Task: estimate the vdW-DF2 result for Co4 Hf1 Zn4 Zr3 in No. 8 (remark: doubtful: it includes the strain energy of another functional's geometry).
Answer: formation energy referenced to the Cmcm phases of ZrCoZn and HfCoZn 0.294 meV per atom